At the r2SCAN level, Al(AsF6)F2 [P-1] shows a volume of 12.7 Å³ per atom.
At the r2SCAN level, Li6NI3 (111) [#225] shows an ionization potential of 5.10 eV.
At the r2SCAN level, Ni3B2 [#127] shows a calculated band gap of 0.00 eV.
According to r2SCAN, Cr14Ni3Al4B14 (010) [#65] has a surface energy of 2.51 J/m².
According to r2SCAN, HfFeZn2 [#62] has a calculated band gap of 0.00 eV.
At the r2SCAN+rVV10 level, cobalt difluoride [#60] shows a bulk modulus of 111 GPa. Measurements on CoF2 (rutile, P42/mnm) find a bulk modulus of 110.41 GPa (298 K, adiabatic, Hill average from single-crystal elastic constants, ultrasonic pulse).
According to r2SCAN, TiV3S4 [#164] has a net magnetic moment of 0.00 μB per atom.
According to r2SCAN+rVV10, Bi3NbO5 [#107] has a net magnetic moment of 0.00 μB per atom.
According to r2SCAN, Hf5C2 [R-3m] has a volume of 16.9 Å³ per atom.
At the r2SCAN+DMFT at 600 K with a fixed double counting, paramagnetic level, K2Ba3Fe8Co2As10 [#12] (double counting: fixed, bands: r2scan, kelvin: 600) shows a paramagnet's gap by DMFT of 0.0 eV, a paramagnet's largest lasting local moment along one axis by DMFT of 0.96 μB and a largest instantaneous local moment along one axis by DMFT of 2.10 μB.
At the r2SCAN level, MnPtCu [#25] shows a density of 12.69 g/cm³, an energy above competing phases of 35 meV/atom, a cohesive energy of 4.74 eV/atom and a states at Fermi level of 0.14 per eV per atom.
At the r2SCAN+rVV10 level, LaW2As5 [#11] shows a net magnetic moment of 0.00 μB per atom.